DFT results

Fm-3m PbTe(100) on Pnma Cd2GeAs4(001)
functional: r2SCAN+rVV10
work of separation (WoS): 0.376 J m⁻²
shortest interatomic distance across the interface: 3.01 Å
dipole-induced potential shift at the interface: -0.422 eV

SrO(100) covered by NiSb(10-10)
functional: r2SCAN+rVV10
remark: this method failed a lab check: work of separation
work of separation (WoS): 0.435 J m⁻²

MgF2(100) covered by cubic TaN(100)
functional: r2SCAN+rVV10
remark: this method failed a lab check: work of separation
work of separation (WoS): 1.32 J m⁻²

P4/nmm BiOI(001) on P41212 TeO2(100)
functional: r2SCAN+rVV10
work of separation (WoS): 0.203 J m⁻²
shortest interatomic distance across the interface: 3.49 Å
dipole-induced potential shift at the interface: -0.0845 eV

Im-3m Ta(111) on P6/mmm YbSi2(11-20)
functional: r2SCAN+rVV10
work of separation (WoS): 3.41 J m⁻²
shortest interatomic distance across the interface: 2.58 Å

Cu(111) covered by monoclinic MoTe2(001), lattice match 3
functional: r2SCAN+rVV10
work of separation (WoS): 1.14 J m⁻²
shortest interatomic distance across the interface: 2.59 Å
ΔΦ (film relative to the substrate): -0.319 eV

Fm-3m KF(100) on R-3m RbNdS2(10-11), fit 3
functional: r2SCAN+rVV10
work of separation (WoS): 0.236 J m⁻²
shortest interatomic distance across the interface: 2.77 Å
dipole-induced potential shift at the interface: 0.159 eV

ZnTe(110) covered by rhombohedral GeTe(11-20)
functional: r2SCAN+rVV10
work of separation (WoS): 0.649 J m⁻²
shortest interatomic distance across the interface: 2.69 Å
dipole-induced potential shift at the interface: -0.0272 eV

Na2HgO2(110) covered by NaF(100)
functional: r2SCAN+rVV10
work of separation (WoS): 0.693 J m⁻²
shortest interatomic distance across the interface: 2.37 Å
dipole-induced potential shift at the interface: -0.440 eV

film of Mo(110) on MoN(10−10)
functional: r2SCAN+rVV10
interfacial cleavage energy: 4.04 J m⁻²
Wad (capped at 2γ_metal): 4.04 J m⁻²
θc: 78.6 degrees
interlayer distance at the interface: 1.62 Å

InN(11-20) covered by InGaO3(11-20)
functional: r2SCAN+rVV10
work of separation (WoS): 2.73 J m⁻²
shortest interatomic distance across the interface: 1.92 Å
dipole-induced potential shift at the interface: -0.104 eV

RbLaO2(0001) covered by hexagonal CdS(11-20)
functional: r2SCAN+rVV10
work of separation (WoS): 0.234 J m⁻²
shortest interatomic distance across the interface: 3.51 Å
dipole-induced potential shift at the interface: 2.27 eV